Calculated properties

crystal & symmetry & functional & plasma frequency [eV] & root mean square (RMS) electron velocity on the Fermi surface [×10⁵ m/s] & ρ·λ [×10⁻¹⁶ Ω m²] & minimum plasma frequency [eV] & max. plasma freq. [eV] & figure of merit ρλ along the optimal transport axis [×10⁻¹⁶ Ω m²] \\
\hline
Ti5VSb2 & P-4m2 & DFT-r2SCAN & 2.40 & 1.90 & 17.4 & 2.37 & 2.41 & 16.8 \\